| Crystal | Symmetry | Case | Method | Remark | Surface energy [J/m2] |
|---|---|---|---|---|---|
| CdAl₄Sb₄S | R3m, No. 160 | (112̄3)-oriented surface | r²SCAN+rVV10 | may be polar | 0.8 |
| RbNbSBr₄ | P4/n, No. 85 | (110)-oriented surface | r2SCAN meta-GGA | may be polar | 0.2 |
| SrZnAs₂O₇ | P2₁/c, No. 14 | (104̄)-oriented surface | r2SCAN meta-GGA | - | 0.6 |
| ZnWB4C16N16 | P-3m1 | (0001) surface | r²SCAN+rVV10 | - | 0.2 |
| PtTl intermetallic | P6₃/mmc, No. 194 | (202̄1)-oriented surface | RPBE | - | 0.5 |
| CuTi2S4 | R-3m | (01-12) surface | r2SCAN meta-GGA | - | 0.5 |
| LiGe₂N₃ | Cmc2₁, No. 36 | (110)-oriented surface | r²SCAN+rVV10 | - | 1.7 |
| calcium iron phosphide CaFe₂P₂ | I4/mmm, No. 139 | (103)-oriented surface, spin-paired calculation | r²SCAN+rVV10 | - | 1.7 |
| LiBa₄CuO₄(CO₃)₂ | I4̄2m, No. 121 | (101)-oriented surface | r2SCAN meta-GGA | - | 0.6 |
| SrCu2O2 | I41/amd | (100) surface | r2SCAN meta-GGA | - | 0.7 |
| fcc scandium | - | (100)-oriented surface | r2SCAN meta-GGA | - | 1.1 |
| Ti2Ge3Si | Pmma | (001) surface | r2SCAN meta-GGA | - | 1.2 |
| Ag8Hg3Ge4MoO16 | C2 | (11-1) surface | r2SCAN meta-GGA | perhaps lowered by a distortion | 0.3 |
| bismuth indium telluride BiIn₃Te₃ | Cm, No. 8 | (511)-oriented surface | r²SCAN+rVV10 | - | 0.4 |
| BaMoSiO₆ | Fddd, No. 70 | (100)-oriented surface | r2SCAN meta-GGA | - | 0.6 |
| Ba₂CuO₂Cl | R3̄m, No. 166 | (0001)-oriented surface | r²SCAN+rVV10 | - | 0.6 |
| LuBiO4 | P4/nbm | (101) surface | r2SCAN meta-GGA | - | 1.1 |
| anti-Th3P4-type La₄Sb₃ | - | (321)-oriented surface | DFT (PBEsol) | - | 0.9 |
| Sr₄Sb₂Te | I4̄2d, No. 122 | (001)-oriented surface | r2SCAN meta-GGA | - | 0.6 |
| sodium calcium aluminum fluoride NaCaAlF₆ | P321, No. 150 | (112̄1)-oriented surface | r2SCAN meta-GGA | - | 0.7 |
| sodium metazirconate (Na₂ZrO₃) | C2/m, No. 12 | (131)-oriented surface | r2SCAN meta-GGA | - | 0.8 |
| Sr₂Mg₂Al₁₅ intermetallic | R3̄m, No. 166 | (112̄3)-oriented surface | r2SCAN meta-GGA | - | 0.8 |
| hardystonite (Ca₂ZnSi₂O₇) | - | (101)-oriented surface | r2SCAN meta-GGA | - | 0.9 |
| Ba3FeNb2O9 | P-3m1 | (10-10) surface | r2SCAN meta-GGA | - | 1.1 |
| tantalum cobalt silicide TaCoSi | Pnma, No. 62 | (112)-oriented surface, spin-paired calculation | r2SCAN meta-GGA | - | 2.8 |
| gallium aluminum ruthenium nitride Ga₇Al₂₄RuN₃₂ | Cm, No. 8 | (010)-oriented surface | r2SCAN meta-GGA | - | 2.2 |
| calcium bismuth selenide CaBi₂Se₄ | P2/m, No. 10 | (102̄)-oriented surface | r2SCAN meta-GGA | - | 0.2 |
| Cu₃VSe₃S | R3m, No. 160 | (112̄0)-oriented surface | r2SCAN meta-GGA | - | 0.7 |
| magnesium cobalt germanide MgCoGe₂ | Cmcm, No. 63 | (001)-oriented surface, spin-paired calculation | r2SCAN meta-GGA | - | 1.0 |
| Zr₂Au intermetallic | I4/mmm, No. 139 | (103)-oriented surface | r2SCAN meta-GGA | perhaps lowered by a distortion | 1.6 |
| half-Heusler ScPdBi | F4̄3m, No. 216 | (110)-oriented surface | r²SCAN+rVV10 | - | 1.3 |
| lanthanum palladium antimonide LaPdSb₂ | P4/nmm, No. 129 | (101)-oriented surface | r2SCAN meta-GGA | - | 0.7 |